gamma-silicon nitride (external pressure of 4 GPa) was studied in rSCAN (remark: doubtful: it includes the strain energy of another functional's geometry), where its ΔH relative to I-43d equals 32.47 meV per atom.